Computed values

crystal	space group	method	remark	net spin moment [μ_B/atom]
SiO2	#140	PBE	-	0.00
K2MnF5	#2	r2SCAN+U+rVV10	the magnetic order is undecided	0.50